Simulation summary

According to DFT-r2SCAN, a Sc-on-Ga substitution next to a Ge-on-Ga substitution in hexagonal GaN (charge +1) (remark: such values missed their lab check, which had only other elements) has an initial-state Ga 2p core-level binding-energy shift relative to the perfect crystal, averaged over 4 atoms 2.8 Å from the defect center of 0.49 eV, an initial-state Ga 2p BE shift vs. pristine bulk (one atom, 3.6 Å from defect center) of 0.30 eV, an initial-state Ga 2p BE shift vs. pristine bulk (one atom at 4.2 Å from the defect center, lower-valued of 2 distinct environments there) of 0.27 eV, a Ga 2p BE(defective) − BE(pristine), initial state only, 3-atom mean for the higher-valued of 2 kinds of site at 4.2 Å from the defect centre of 0.47 eV and an initial-state Ga 2p BE shift vs. pristine bulk (one atom, 4.8 Å from defect center) of 0.43 eV. At the DFT-r2SCAN level, a P monovacancy next to a N-on-P substitution in zinc-blende GaP (charge +1) (remark: such values missed their lab check, which had only other elements; one k-point can split like atoms by about 0.3 eV) shows an initial-state Ga 2p BE shift vs. pristine bulk (one atom, 3.3 Å from defect center) of 0.96 eV, an initial-state Ga 2p BE shift vs. pristine bulk (one atom, 3.8 Å from defect center) of 0.75 eV, an initial-state Ga 2p BE shift vs. pristine bulk (one atom, 3.9 Å from defect center) of 0.68 eV, an initial-state P 2p BE shift vs. pristine bulk (one atom, 4.9 Å from defect center) of 0.30 eV, an initial-state P 2p core-level binding-energy shift relative to the perfect crystal, averaged over 4 atoms 5.0 Å from the defect center of 0.23 eV and an initial-state P 2p BE shift vs. pristine bulk (one atom, 5.7 Å from defect center) of 0.22 eV. According to DFT-r2SCAN, a Se-on-As substitution next to a Cu-on-Ga substitution in zinc-blende GaAs [F4̄3m] (charge -1) (remark: such values missed their lab check, which had only other elements; one k-point can split like atoms by about 0.3 eV) has an initial-state Ga 2p core-level binding-energy shift relative to the perfect crystal, averaged over 3 atoms 3.1 Å from the defect center of 0.12 eV, an initial-state Ga 2p core-level binding-energy shift relative to the perfect crystal, averaged over 6 atoms 4.2 Å from the defect center of -0.37 eV and an initial-state Ga 2p core-level binding-energy shift relative to the perfect crystal, averaged over 3 atoms 5.0 Å from the defect center of -0.37 eV. At the DFT-r2SCAN level, Pt on Ga's site in β-Ga2O3 [C2/m] (charge +1, on the Ga site with 6 O at 1.94 to 2.07 Å) (remark: such values missed their lab check, which had only other elements) shows a gallium 2p initial-state chemical shift in binding energy, referenced to the perfect lattice and averaged over the 2 atoms in the lower-valued of 2 distinct sets lying 3.1 Å from the centre of the defect of 0.40 eV, a Ga 2p BE(defective) − BE(pristine), initial state only, 2-atom mean for the higher-valued of 2 kinds of site at 3.1 Å from the defect centre of 0.46 eV, an initial-state Ga 2p BE shift vs. pristine bulk (one atom, 3.3 Å from defect center) of 0.40 eV, a gallium 2p initial-state chemical shift in binding energy, referenced to the perfect lattice and averaged over the 2 atoms in the lower-valued of 2 distinct sets lying 3.4 Å from the centre of the defect of 0.35 eV and a Ga 2p BE(defective) − BE(pristine), initial state only, single atom, higher-valued of 2 kinds of site at 3.4 Å from the defect centre of 0.43 eV.